compound; symmetry; system; functional; result
ZrSi2-type titanium digermanide; -; -; r2SCAN meta-GGA; "spin polarization P of the electric current (P < 0 for minority spin) 0.00 %; minimum plasma energy ħω_p over all directions 1.92 eV; intraband plasma frequency maximised over crystal directions 3.43 eV; resistivity–mean free path product 26.4 10⁻¹⁶ Ω m²; minimum ρλ over the transport axes 20.4 10⁻¹⁶ Ω m²; resistivity scaling figure of merit ρ_0 × λ (worst axis) 50.0 10⁻¹⁶ Ω m²"
C₃Sc₄; #220; -; HSE06 hybrid DFT; "calculated direct band gap 1.03 eV; mass density 3.85 g cm⁻³; E_compound − E_competing phases -39 meV per atom"
Be₂CuGaTe₄; #82; -; r²SCANh; total magnetic moment per atom 0.0 μ_B/atom
ordered MgSe₀.₂S₀.₈; #87; temperature: 600, bands: hse06, carriers: electrons, doping: 19; AMSET without the carriers' screening of phonons (r²SCAN's bands fitted to HSE06's, with spin-orbit coupling); "thermoelectric power from AMSET for 10¹⁹ electrons/cm³ at 600 K -320 uV/K; maximum n-type power factor at 600 K (AMSET) 7.3 μW/(cm K²); (S²σ)_max along the best-performing axis (n-type, T = 600 K, AMSET) 7.3 μW/(cm K²); thermoelectric power factor (PF) anisotropy ratio, best/worst axis, with electron doping optimised for the best axis (AMSET, T = 600 K) 1.0; maximum n-type thermoelectric figure of merit at 600 K for an assumed κ_L 0.31"
Na3VO4; Pmn21; -; AMSET (on r²SCAN's bands); "electron mobility in the photodiode 0.3 cm²/Vs; mobility μ_p of holes in the photodiode material 0.2 cm²/Vs"
Bi₂Mg₂Yb; #164; -; r2SCAN meta-GGA; total magnetic moment per atom 0.0 μ_B/atom
GaIn₂Na(012) slab; #62; -; r²SCAN+rVV10; E_surf 0.6 J/m²
SrPd2Zn3; P6/mmm; -; r²SCAN+rVV10; total magnetic moment per atom 0.0 μ_B/atom